DFT results

With PBE+D3(BJ), we obtain for MoS$_8$W$_3$ (space group Cm, no. 8) a mean atomic volume of 17.3 Å³/atom.
Calculations on PtSeTe (space group P3m1, no. 156) with r2SCAN+D3(BJ)-ATM yield a mean atomic volume of 22.8 Å³/atom.
Calculations on half-Heusler yttrium platinum bismuthide with DFT-LDA yield a mean atomic volume of 24.0 Å³/atom.
Calculations on C$_2$GeSi$_2$Sn (space group P3m1, no. 156) with GGA-PBEsol yield a mean atomic volume of 15.5 Å³/atom.
Calculations on Ge$_3$Ni$_4$SiTi$_4$ (space group P-43m, no. 215) with GGA-PBEsol yield a mean atomic volume of 14.4 Å³/atom.
With GGA-PBEsol, we obtain for Hg$_2$S$_5$SeTe$_4$Zn$_8$ (space group R3m, no. 160) (remark: doubtful: the k-mesh, or the interpolation on it, may be too coarse) a mean atomic volume of 24.3 Å³/atom.
Calculations on CdHgSSe (space group P3m1, no. 156) with MACE-MPA-0 (machine-learned potential) yield a mean atomic volume of 28.6 Å³/atom.
Calculations on NbO$_8$Ru$_2$V (space group Immm, no. 71) with SevenNet-0 (machine-learned potential) yield a mean atomic volume of 11.2 Å³/atom.